{"compound": "tetragonal thallium magnesium telluride Tl2Mg5Te8", "space_group": "I-4m2", "method": "r²SCAN+rVV10", "cell volume per atom [Å³ per atom]": 34.7}
{"compound": "Ag16Al16GeTe7S24", "space_group": "P2", "method": "r²SCANh", "cell volume per atom [Å³ per atom]": 23.1}
{"compound": "In4ZrS8", "space_group": "R3m", "method": "r²SCAN+rVV10", "cell volume per atom [Å³ per atom]": 23.4}
{"compound": "tetragonal intermetallic Ta4W5", "space_group": "I4/mmm", "method": "r2SCAN", "cell volume per atom [Å³ per atom]": 16.7}
{"compound": "MgZn7Se8", "space_group": "F-43m", "method": "r²SCAN+rVV10", "cell volume per atom [Å³ per atom]": 22.9}
{"compound": "tetragonal La2ON", "space_group": "P4/mmm", "method": "r2SCAN", "cell volume per atom [Å³ per atom]": 17.8}
{"compound": "orthorhombic erbium ruthenium gallium germanide Er3Ru2GaGe2", "space_group": "Cmc21", "method": "r2SCAN", "cell volume per atom [Å³ per atom]": 19.5}
{"compound": "La3Ge5", "space_group": "R32", "method": "r2SCAN", "cell volume per atom [Å³ per atom]": 24.9}